First-principles data

According to transition-state theory on r²SCAN-D4//PBE0-D3(BJ), the gas-phase reaction TiCp(OMe)3 + H2O → Ti(OH)(OMe)3 + CpH (remark: not checked against measurements; the barrier from the reactants' complex may be much higher) has a common logarithm of the pseudo-unimolecular rate constant in s⁻¹ at 200 °C with the co-reactant at 100 Pa of -4.5, a common logarithm of the pseudo-unimolecular rate constant in s⁻¹ at 300 °C with the co-reactant at 100 Pa of -3.3 and a common logarithm of the pseudo-unimolecular rate constant in s⁻¹ at 400 °C with the co-reactant at 100 Pa of -2.5. At the transition-state theory on r²SCAN-D4//PBE0-D3(BJ) level, the gas-phase reaction ZrH4 + NH3 → ZrH3(NH2) + H2 (remark: not checked against measurements; the reactants first form a complex; the barrier from the reactants' complex may be much higher; at the collision or kT/h limit) shows a common logarithm of the pseudo-unimolecular rate constant in s⁻¹ at 200 °C with the co-reactant at 100 Pa of 7.0, a common logarithm of the pseudo-unimolecular rate constant in s⁻¹ at 300 °C with the co-reactant at 100 Pa of 7.0 and a common logarithm of the pseudo-unimolecular rate constant in s⁻¹ at 400 °C with the co-reactant at 100 Pa of 6.9. According to transition-state theory on CCSD(T)//PBE0-D3(BJ), the gas-phase reaction ZrI4 + HF → ZrFI3 + HI (remark: not checked against measurements; the barrier from the reactants' complex may be much higher) has a common logarithm of the pseudo-unimolecular rate constant in s⁻¹ at 200 °C with the co-reactant at 100 Pa of 1.4, a common logarithm of the pseudo-unimolecular rate constant in s⁻¹ at 300 °C with the co-reactant at 100 Pa of 1.8 and a common logarithm of the pseudo-unimolecular rate constant in s⁻¹ at 400 °C with the co-reactant at 100 Pa of 2.1. At the transition-state theory on ωB97M(2)//PBE0-D3(BJ) level, the gas-phase reaction Hf(NEt2)4 + H2O → Hf(NEt2)3(OH) + HNEt2 (remark: not checked against measurements; the reactants first form a complex; the barrier from the reactants' complex may be much higher) shows a common logarithm of the pseudo-unimolecular rate constant in s⁻¹ at 200 °C with the co-reactant at 100 Pa of 4.0, a common logarithm of the pseudo-unimolecular rate constant in s⁻¹ at 300 °C with the co-reactant at 100 Pa of 3.6 and a common logarithm of the pseudo-unimolecular rate constant in s⁻¹ at 400 °C with the co-reactant at 100 Pa of 3.3. According to transition-state theory on r²SCAN-D4//ωB97M-V, the gas-phase reaction Cu(hfac)(vtms) + H2 → CuH(vtms) + Hhfac (hfac: hexafluoroacetylacetonato, vtms: vinyltrimethylsilane) (remark: not checked against measurements; the saddle lies below the separated products; oxidative addition wasn't searched) has a common logarithm of the pseudo-unimolecular rate constant in s⁻¹ at 200 °C with the co-reactant at 100 Pa of -9.2, a common logarithm of the pseudo-unimolecular rate constant in s⁻¹ at 300 °C with the co-reactant at 100 Pa of -6.2 and a common logarithm of the pseudo-unimolecular rate constant in s⁻¹ at 400 °C with the co-reactant at 100 Pa of -4.7. At the transition-state theory on ωB97M(2)//PBE0-D3(BJ) level, the gas-phase reaction POCl3 + HF → POFCl2 + HCl (remark: not checked against measurements; the barrier from the reactants' complex may be much higher) shows a common logarithm of the pseudo-unimolecular rate constant in s⁻¹ at 200 °C with the co-reactant at 100 Pa of -19.3, a common logarithm of the pseudo-unimolecular rate constant in s⁻¹ at 300 °C with the co-reactant at 100 Pa of -15.3 and a common logarithm of the pseudo-unimolecular rate constant in s⁻¹ at 400 °C with the co-reactant at 100 Pa of -12.6. According to transition-state theory on ωB97M-V//PBE0-D3(BJ), the gas-phase reaction Sb(OtBu)3 + H2O → Sb(OH)(OtBu)2 + tBuOH (remark: not checked against measurements; the barrier from the reactants' complex may be much higher) has a common logarithm of the pseudo-unimolecular rate constant in s⁻¹ at 200 °C with the co-reactant at 100 Pa of -3.6, a common logarithm of the pseudo-unimolecular rate constant in s⁻¹ at 300 °C with the co-reactant at 100 Pa of -2.7 and a common logarithm of the pseudo-unimolecular rate constant in s⁻¹ at 400 °C with the co-reactant at 100 Pa of -2.0. According to transition-state theory on ωB97M-V//PBE0-D3(BJ), the gas-phase reaction InEt2(hmds) + NH3 → InEt2(NH2) + SiMe3(NHSiMe3) (hmds: bis(trimethylsilyl)amido) (remark: not checked against measurements; the saddle lies below the separated products; the barrier from the reactants' complex may be much higher) has a common logarithm of the pseudo-unimolecular rate constant in s⁻¹ at 200 °C with the co-reactant at 100 Pa of 0.7, a common logarithm of the pseudo-unimolecular rate constant in s⁻¹ at 300 °C with the co-reactant at 100 Pa of 0.9 and a common logarithm of the pseudo-unimolecular rate constant in s⁻¹ at 400 °C with the co-reactant at 100 Pa of 1.1. At the transition-state theory on ωB97M(2)//PBE0-D3(BJ) level, the gas-phase reaction Ru(allyl)2(CO)2 + H2 → Ru(allyl)H(CO)2 + propene (remark: not checked against measurements; oxidative addition wasn't searched) shows a common logarithm of the pseudo-unimolecular rate constant in s⁻¹ at 200 °C with the co-reactant at 100 Pa of -9.2, a common logarithm of the pseudo-unimolecular rate constant in s⁻¹ at 300 °C with the co-reactant at 100 Pa of -6.8 and a common logarithm of the pseudo-unimolecular rate constant in s⁻¹ at 400 °C with the co-reactant at 100 Pa of -5.1. At the transition-state theory on ωB97M-V//PBE0-D3(BJ) level, the gas-phase reaction PH2(tBu) + HF → PH2F + isobutane (remark: not checked against measurements; the barrier from the reactants' complex may be much higher) shows a common logarithm of the pseudo-unimolecular rate constant in s⁻¹ at 200 °C with the co-reactant at 100 Pa of -25.7, a common logarithm of the pseudo-unimolecular rate constant in s⁻¹ at 300 °C with the co-reactant at 100 Pa of -20.7 and a common logarithm of the pseudo-unimolecular rate constant in s⁻¹ at 400 °C with the co-reactant at 100 Pa of -17.2. At the transition-state theory on r²SCAN-D4//PBE0-D3(BJ) level, the gas-phase reaction Ir(dmap)3 + H2O → Ir(OH)(dmap)2 + Hdmap (dmap: 1-dimethylamino-2-propoxo) (remark: not checked against measurements; the saddle lies below the separated products; the barrier from the reactants' complex may be much higher) shows a common logarithm of the pseudo-unimolecular rate constant in s⁻¹ at 200 °C with the co-reactant at 100 Pa of 3.3, a common logarithm of the pseudo-unimolecular rate constant in s⁻¹ at 300 °C with the co-reactant at 100 Pa of 3.2 and a common logarithm of the pseudo-unimolecular rate constant in s⁻¹ at 400 °C with the co-reactant at 100 Pa of 3.1. At the transition-state theory on CCSD(T)//PBE0-D3(BJ) level, the gas-phase reaction GaMe2(OiPr) + NH3 → GaMe(NH2)(OiPr) + CH4 (remark: not checked against measurements; the barrier from the reactants' complex may be much higher) shows a common logarithm of the pseudo-unimolecular rate constant in s⁻¹ at 200 °C with the co-reactant at 100 Pa of -8.3, a common logarithm of the pseudo-unimolecular rate constant in s⁻¹ at 300 °C with the co-reactant at 100 Pa of -6.5 and a common logarithm of the pseudo-unimolecular rate constant in s⁻¹ at 400 °C with the co-reactant at 100 Pa of -5.2. At the transition-state theory on ωB97M-V//PBE0-D3(BJ) level, the gas-phase reaction Ru(thd)2(CO)2 + H2 → RuH(thd)(CO)2 + Hthd (thd: 2,2,6,6-tetramethyl-3,5-heptanedionato) (remark: not checked against measurements; oxidative addition wasn't searched) shows a common logarithm of the pseudo-unimolecular rate constant in s⁻¹ at 200 °C with the co-reactant at 100 Pa of -12.5, a common logarithm of the pseudo-unimolecular rate constant in s⁻¹ at 300 °C with the co-reactant at 100 Pa of -9.5 and a common logarithm of the pseudo-unimolecular rate constant in s⁻¹ at 400 °C with the co-reactant at 100 Pa of -7.4. According to transition-state theory on ωB97M-V//PBE0-D3(BJ), the gas-phase reaction B(NEt2)3 + H2O → B(NEt2)2(OH) + HNEt2 (remark: not checked against measurements; the barrier from the reactants' complex may be much higher) has a common logarithm of the pseudo-unimolecular rate constant in s⁻¹ at 200 °C with the co-reactant at 100 Pa of -8.8, a common logarithm of the pseudo-unimolecular rate constant in s⁻¹ at 300 °C with the co-reactant at 100 Pa of -6.7 and a common logarithm of the pseudo-unimolecular rate constant in s⁻¹ at 400 °C with the co-reactant at 100 Pa of -5.2. At the transition-state theory on ωB97M-V//PBE0-D3(BJ) level, the gas-phase reaction Sn(dmamp)2 + HF → SnF(dmamp) + Hdmamp (dmamp: 1-dimethylamino-2-methyl-2-propoxo) (remark: not checked against measurements; the saddle lies below the separated products; the reactants first form a complex; the barrier from the reactants' complex may be much higher) shows a common logarithm of the pseudo-unimolecular rate constant in s⁻¹ at 200 °C with the co-reactant at 100 Pa of 5.5, a common logarithm of the pseudo-unimolecular rate constant in s⁻¹ at 300 °C with the co-reactant at 100 Pa of 5.0 and a common logarithm of the pseudo-unimolecular rate constant in s⁻¹ at 400 °C with the co-reactant at 100 Pa of 4.5. At the transition-state theory on CCSD(T)//PBE0-D3(BJ) level, the gas-phase reaction SiMe2(OMe)2 + NH3 → SiMe(NH2)(OMe)2 + CH4 (remark: not checked against measurements; the barrier from the reactants' complex may be much higher) shows a common logarithm of the pseudo-unimolecular rate constant in s⁻¹ at 200 °C with the co-reactant at 100 Pa of -21.0, a common logarithm of the pseudo-unimolecular rate constant in s⁻¹ at 300 °C with the co-reactant at 100 Pa of -16.9 and a common logarithm of the pseudo-unimolecular rate constant in s⁻¹ at 400 °C with the co-reactant at 100 Pa of -14.0. At the transition-state theory on r²SCAN-D4//PBE0-D3(BJ) level, the gas-phase reaction InEt2(hmds) + HF → InEtF(hmds) + C2H6 (hmds: bis(trimethylsilyl)amido) (remark: not checked against measurements; the barrier from the reactants' complex may be much higher) shows a common logarithm of the pseudo-unimolecular rate constant in s⁻¹ at 200 °C with the co-reactant at 100 Pa of 2.5, a common logarithm of the pseudo-unimolecular rate constant in s⁻¹ at 300 °C with the co-reactant at 100 Pa of 2.5 and a common logarithm of the pseudo-unimolecular rate constant in s⁻¹ at 400 °C with the co-reactant at 100 Pa of 2.5. At the transition-state theory on ωB97M-V//PBE0-D3(BJ) level, the gas-phase reaction In(OMe)3 + H2O → In(OH)(OMe)2 + MeOH (remark: not checked against measurements; the saddle lies below the separated products; the reactants first form a complex; the barrier from the reactants' complex may be much higher) shows a common logarithm of the pseudo-unimolecular rate constant in s⁻¹ at 400 °C with the co-reactant at 100 Pa of 6.6. At the transition-state theory on r²SCAN-D4//PBE0-D3(BJ) level, the gas-phase reaction Nb(NMe2)5 + NH3 → Nb(NH2)(NMe2)4 + HNMe2 (remark: not checked against measurements; the barrier from the reactants' complex may be much higher) shows a common logarithm of the pseudo-unimolecular rate constant in s⁻¹ at 200 °C with the co-reactant at 100 Pa of -1.3, a common logarithm of the pseudo-unimolecular rate constant in s⁻¹ at 300 °C with the co-reactant at 100 Pa of -0.8 and a common logarithm of the pseudo-unimolecular rate constant in s⁻¹ at 400 °C with the co-reactant at 100 Pa of -0.4. According to transition-state theory on r²SCAN-D4//PBE0-D3(BJ), the gas-phase reaction Si(nPr)Cl3 + H2O → Si(nPr)Cl2(OH) + HCl (remark: not checked against measurements; the barrier from the reactants' complex may be much higher) has a common logarithm of the pseudo-unimolecular rate constant in s⁻¹ at 200 °C with the co-reactant at 100 Pa of -5.7, a common logarithm of the pseudo-unimolecular rate constant in s⁻¹ at 300 °C with the co-reactant at 100 Pa of -4.4 and a common logarithm of the pseudo-unimolecular rate constant in s⁻¹ at 400 °C with the co-reactant at 100 Pa of -3.4. According to transition-state theory on PBE0-D3(BJ), the gas-phase reaction SiH3Cl + HF → SiH3F + HCl (remark: not checked against measurements; the barrier from the reactants' complex may be much higher) has a common logarithm of the pseudo-unimolecular rate constant in s⁻¹ at 200 °C with the co-reactant at 100 Pa of -7.5, a common logarithm of the pseudo-unimolecular rate constant in s⁻¹ at 300 °C with the co-reactant at 100 Pa of -5.5 and a common logarithm of the pseudo-unimolecular rate constant in s⁻¹ at 400 °C with the co-reactant at 100 Pa of -4.1. According to transition-state theory on ωB97M-V//PBE0-D3(BJ), the gas-phase reaction SiMe3(NEt2) + NH3 → SiMe3(NH2) + HNEt2 (remark: not checked against measurements; the barrier from the reactants' complex may be much higher) has a common logarithm of the pseudo-unimolecular rate constant in s⁻¹ at 200 °C with the co-reactant at 100 Pa of -14.1, a common logarithm of the pseudo-unimolecular rate constant in s⁻¹ at 300 °C with the co-reactant at 100 Pa of -11.4 and a common logarithm of the pseudo-unimolecular rate constant in s⁻¹ at 400 °C with the co-reactant at 100 Pa of -9.4. According to transition-state theory on PBE0-D3(BJ), the gas-phase reaction Sb(NMe2)3 + H2O → Sb(NMe2)2(OH) + HNMe2 (remark: not checked against measurements; the barrier from the reactants' complex may be much higher) has a common logarithm of the pseudo-unimolecular rate constant in s⁻¹ at 200 °C with the co-reactant at 100 Pa of 0.5, a common logarithm of the pseudo-unimolecular rate constant in s⁻¹ at 300 °C with the co-reactant at 100 Pa of 0.8 and a common logarithm of the pseudo-unimolecular rate constant in s⁻¹ at 400 °C with the co-reactant at 100 Pa of 1.1. According to transition-state theory on ωB97M(2)//PBE0-D3(BJ), the gas-phase reaction SiMe(OMe)3 + HF → SiF(OMe)3 + CH4 (remark: not checked against measurements; the barrier from the reactants' complex may be much higher) has a common logarithm of the pseudo-unimolecular rate constant in s⁻¹ at 200 °C with the co-reactant at 100 Pa of -13.8, a common logarithm of the pseudo-unimolecular rate constant in s⁻¹ at 300 °C with the co-reactant at 100 Pa of -11.0 and a common logarithm of the pseudo-unimolecular rate constant in s⁻¹ at 400 °C with the co-reactant at 100 Pa of -9.0.